Crystal, Space group, Functional, Result
Sc5MgAl4, P4/mmm, r2SCAN, mean Bader effective charge QB of Sc 1.23 e; mean Bader effective charge QB of Al -1.48 e
Pd3AgAu2, Cmmm, r2SCAN, mean Bader effective charge QB of Pd 0.01 e; mean Bader effective charge QB of Ag 0.18 e; mean Bader effective charge QB of Au -0.10 e
Ca3PI3, "P2_1/m, monoclinic", r2SCAN+rVV10, mean Bader effective charge QB of Ca 1.48 e; mean Bader effective charge QB of P -2.06 e; mean Bader effective charge QB of I -0.79 e
SrRh12Si6, R-3m, r2SCAN, mean Bader effective charge QB of Sr 1.49 e; mean Bader effective charge QB of Rh -0.67 e; mean Bader effective charge QB of Si 1.10 e
ThCuPO, P4/nmm, r2SCAN, mean Bader effective charge QB of Th 2.43 e; mean Bader effective charge QB of Cu 0.19 e; mean Bader effective charge QB of P -1.26 e; mean Bader effective charge QB of O -1.37 e
β-DyAl3, "R-3m, rhombohedral", r2SCAN, mean Bader effective charge QB of Dy 1.13 e; mean Bader effective charge QB of Al -0.38 e
La4RhInGe4, C2/m, r2SCAN, mean Bader effective charge QB of La 1.37 e; mean Bader effective charge QB of Rh -0.87 e; mean Bader effective charge QB of In -0.43 e; mean Bader effective charge QB of Ge -1.05 e
HoPtSi, Pnma, r2SCAN, mean Bader effective charge QB of Ho 1.68 e; mean Bader effective charge QB of Pt -1.76 e; mean Bader effective charge QB of Si 0.08 e
Ti6CoN, "P-1, triclinic", r2SCAN, mean Bader effective charge QB of Ti 0.68 e; mean Bader effective charge QB of Co -2.16 e; mean Bader effective charge QB of N -1.94 e
Ba2CaYTe4, "P2/m, monoclinic", r2SCAN+rVV10, mean Bader effective charge QB of Ba 1.31 e; mean Bader effective charge QB of Ca 1.46 e; mean Bader effective charge QB of Y 1.79 e; mean Bader effective charge QB of Te -1.47 e
Sc3VO7, C2221, r2SCAN, mean Bader effective charge QB of Sc 2.12 e; mean Bader effective charge QB of V 2.40 e; mean Bader effective charge QB of O -1.25 e
CeScSi, "I4/mmm, tetragonal", r2SCAN, mean Bader effective charge QB of Ce 1.19 e; mean Bader effective charge QB of Sc 1.07 e; mean Bader effective charge QB of Si -2.19 e
BaAu3Al4, "P4/mmm, tetragonal", r2SCAN, mean Bader effective charge QB of Ba 1.29 e; mean Bader effective charge QB of Au -2.67 e; mean Bader effective charge QB of Al 1.68 e
V6CrRu, "Pm-3, cubic", r2SCAN, mean Bader effective charge QB of V 0.46 e; mean Bader effective charge QB of Cr -0.77 e; mean Bader effective charge QB of Ru -2.02 e
Ca2Mn2O7, "P-1, triclinic", r2SCAN+U, mean Bader effective charge QB of Ca 1.65 e; mean Bader effective charge QB of Mn 2.01 e; mean Bader effective charge QB of O -1.05 e
La2PtSi, "Amm2, orthorhombic", r2SCAN, mean Bader effective charge QB of La 1.43 e; mean Bader effective charge QB of Pt -1.71 e; mean Bader effective charge QB of Si -1.14 e
Eu6UO12, "R-3, rhombohedral", r2SCAN, mean Bader effective charge QB of Eu 2.06 e; mean Bader effective charge QB of U 2.95 e; mean Bader effective charge QB of O -1.28 e
Li2CdI4, "I-4, tetragonal", r2SCAN+rVV10, mean Bader effective charge QB of Li 0.89 e; mean Bader effective charge QB of Cd 0.83 e; mean Bader effective charge QB of I -0.65 e
CeAsO3, "P2_1/c, monoclinic", r2SCAN+U, mean Bader effective charge QB of Ce 2.22 e; mean Bader effective charge QB of As 1.69 e; mean Bader effective charge QB of O -1.30 e
Ca6In5Al, "Cmmm, orthorhombic", r2SCAN, mean Bader effective charge QB of Ca 1.30 e; mean Bader effective charge QB of In -1.31 e; mean Bader effective charge QB of Al -1.27 e
Pd5Pt4Ga4, "I4/m, tetragonal", r2SCAN, mean Bader effective charge QB of Pd -0.25 e; mean Bader effective charge QB of Pt -0.49 e; mean Bader effective charge QB of Ga 0.80 e
AgAu4Sn, C2/m, r2SCAN, mean Bader effective charge QB of Ag 0.24 e; mean Bader effective charge QB of Au -0.26 e; mean Bader effective charge QB of Sn 0.79 e
ZrRuC, "P-62m, hexagonal", r2SCAN, mean Bader effective charge QB of Zr 1.78 e; mean Bader effective charge QB of Ru -0.34 e; mean Bader effective charge QB of C -1.44 e
HfNi6Ge4, P-6m2, r2SCAN, mean Bader effective charge QB of Hf 1.71 e; mean Bader effective charge QB of Ni -0.18 e; mean Bader effective charge QB of Ge -0.15 e
EuCo2Al9, "P6/mmm, hexagonal", r2SCAN, mean Bader effective charge QB of Eu 1.28 e; mean Bader effective charge QB of Co -5.28 e; mean Bader effective charge QB of Al 1.03 e
Mo4Cr2Al3C3, "C2/c, monoclinic", r2SCAN, mean Bader effective charge QB of Mo 0.44 e; mean Bader effective charge QB of Cr 0.67 e; mean Bader effective charge QB of Al 0.45 e; mean Bader effective charge QB of C -1.48 e
C15 Laves phase GdRu2, Fd-3m, r2SCAN, mean Bader effective charge QB of Gd 1.44 e; mean Bader effective charge QB of Ru -0.72 e
Nd11Ni4In9, "Cmmm, orthorhombic", r2SCAN, mean Bader effective charge QB of Nd 1.24 e; mean Bader effective charge QB of Ni -1.17 e; mean Bader effective charge QB of In -0.99 e
NaLiTlSb, "F-43m, cubic", r2SCAN, mean Bader effective charge QB of Na 0.80 e; mean Bader effective charge QB of Li 0.88 e; mean Bader effective charge QB of Tl -0.14 e; mean Bader effective charge QB of Sb -1.55 e
Pd5Se, "C2/m, monoclinic", r2SCAN, mean Bader effective charge QB of Pd 0.00 e; mean Bader effective charge QB of Se -0.01 e
TiFeGe, "I4/mmm, tetragonal", r2SCAN, mean Bader effective charge QB of Ti 1.32 e; mean Bader effective charge QB of Fe 0.03 e; mean Bader effective charge QB of Ge -1.35 e
RuAl2, "I4/mmm, tetragonal", r2SCAN, mean Bader effective charge QB of Ru -3.25 e; mean Bader effective charge QB of Al 1.63 e